Simulation summary

## CuNiCo (I4mm)
DFT-PBE results
cell volume per atom: 11.3 Å^3/atom

## ordered W0.5Mo0.5S0.5Te1.5 (P3m1), +2.4% uniaxial strain along [1-100], other dimensions held
rVV10 results
computed electronic band gap: 0.00 eV

## Hf2Si3C5 (R3m)
PET-MAD-S 1.6 (machine-learned potential) results
remark: without LO-TO splitting
ω_max(Γ): 884 1/cm

## ordered Mg0.75Zn0.25O (C2/c)
RPBE results
ΔE relative to the C2/m ordered structure (42% unlike pairs): 0.042 meV atom⁻¹

## ordered Si2.5Ge0.5C2 (R3m)
rVV10 results
remark: doubtful: the cells may differ in a second way, such as a distortion that only some of them made, so their differences needn't come from the stated change
cell volume per atom: 13.2 Å^3/atom

## ordered In0.25Ga0.75Sb (P-4m2), Pmm2 order
PET-OMat-S (machine-learned potential) results
cell volume per atom: 31.6 Å^3/atom

## cubic lutetium dihydride, +0.75% biaxial strain in the (110) plane
DFT (LDA) results
density of states within about 0.2 eV of the Fermi energy: 0.195 states/eV per atom
average v_F: 7.069 10⁵ m/s
strain energy: 0.734 meV atom⁻¹
average in-plane stress (tensile positive): 1.637 GPa

## InZnPt6 (P4/mmm)
MACE-MPA-0 (machine-learned potential) results
cell volume per atom: 15.9 Å^3/atom

## LaYTi2O6 (P4/mmm)
DFT (LDA) results
remark: doubtful: it includes the strain energy of another functional's geometry
ΔH_f: -3.44 eV per atom

## Ni3Co2Si10 (I4/mmm)
SevenNet-l3i5 (machine-learned potential) results
ΔH_f: -0.42 eV per atom

## ordered Ta1.5Nb0.5Se8I (F222), +2% uniaxial strain along [001], other dimensions held
DFT-PBEsol results
computed minimum direct band gap: 0.280 eV

## ordered AlP0.5As0.25Sb0.25 (Pmm2)
DFT-r2SCAN results
lowest zone-center optical phonon frequency (negative if imaginary): 76.55 1/cm